| Crystal | System | Theory | Remark | Length of the Ga–Cl bond formed in the reaction, in the product geometry [angstrom] |
|---|---|---|---|---|
| GaAs(110) with one OH on each top Ga and one H on each top As | etch step *Ga + *OH + HCl(g) + H2O(g) → *Ga-Cl + H2O(g) + H2O(g) (HCl turning OH into H2O, with H2O as the proton's relay), 1.35 nm² cell | r2SCAN+rVV10 | the surface is metastable, as it has a lower form | 2.17 |